DFT results

Compound  Symmetry  Case  Functional  Result
ordered Al1.25Ga0.75NAs  Cm  -  TASK  electronic density of states near the Fermi level (within about 0.4 eV) 0.084 states/eV per atom
vanadium niobium platinum sulfide VNb2Pt2S10  P-3m1  -  rev-vdW-DF2  electronic density of states near the Fermi level (within about 0.4 eV) 0.416 states/eV per atom; spin polarisation near the Fermi level 25.59 %; maximum local spin moment 1.091 μB
NpSi3  P4/mmm  -  HSE06  electronic density of states near the Fermi level (within about 0.4 eV) 0.451 states/eV per atom; maximum local spin moment 3.044 μB
RuCuZn2 intermetallic  P42/mmc  -  rMS-RPBEl  electronic density of states near the Fermi level (within about 0.4 eV) 0.531 states/eV per atom; spin polarisation near the Fermi level -16.15 %; maximum local spin moment 0.825 μB
titanium oxide Ti3O  R32  under 8 GPa pressure  r2SCAN  electronic density of states near the Fermi level (within about 0.4 eV) 0.640 states/eV per atom
ordered Al4.5Ga1.5N  P-3m1  -  HSE06  electronic density of states near the Fermi level (within about 0.4 eV) 0.284 states/eV per atom
SrCa3Pt2Pd intermetallic  R-3m  R-3m chemical order, 25% hetero-pairs  r2SCAN  electronic density of states near the Fermi level (within about 0.4 eV) 0.316 states/eV per atom; energy relative to the R3m ordering with 50% unlike pairs 14.14 meV per atom
La8Sb3As2S3  C2/m  -  PBEsol  electronic density of states near the Fermi level (within about 0.4 eV) 0.382 states/eV per atom
barium chromium vanadium oxide BaCrV2O8  P-3m1  cell parameters taken from BaMoV2O8  AM05  electronic density of states near the Fermi level (within about 0.4 eV) 0.279 states/eV per atom; spin polarisation near the Fermi level 99.93 %; maximum local spin moment 1.821 μB
TiMo3S6Te2  P3m1  +0.8% (0001) biaxial strain  vdW-DF2  electronic density of states near the Fermi level (within about 0.4 eV) 0.251 states/eV per atom
Au2Co2TeO6  C2/m  +1.5% biaxial strain in the (010) plane  PBEsol  electronic density of states near the Fermi level (within about 0.4 eV) 0.583 states/eV per atom; spin polarisation near the Fermi level -56.63 %; maximum local spin moment 2.507 μB; elastic strain energy 4.022 meV per atom; mean in-plane stress (negative in compression) 3.300 GPa
Ti5Ga6 intermetallic  Cmmm  -  mBEEF  electronic density of states near the Fermi level (within about 0.4 eV) 0.644 states/eV per atom